{"compound": "Mn2Zn5", "space_group": "C2/c", "system": "(100) slab, 11.7 Å film", "method": "r2SCAN+rVV10", "remark": "not the ground state", "density of states within about 0.2 eV of the Fermi level [states/eV per atom]": 0.449, "spin polarisation near the Fermi level [%]": -42.26, "largest spin moment on one atom [μB]": 3.921}
{"compound": "Hf4ZrC5", "space_group": "I4/mmm", "system": "(110) slab, 6.9 Å film", "method": "r²SCAN", "density of states within about 0.2 eV of the Fermi level [states/eV per atom]": 0.142}
{"compound": "TaWMoSe6", "space_group": "Cm", "system": "two-dimensional (2D) nanosheet, 2 layers", "method": "optB88-vdW", "density of states within about 0.2 eV of the Fermi level [states/eV per atom]": 0.425}
{"compound": "La2Ni3Ge", "space_group": "P-6m2", "system": "(11-20) surface, 8.2 Å film", "method": "r2SCAN+rVV10", "density of states within about 0.2 eV of the Fermi level [states/eV per atom]": 0.939}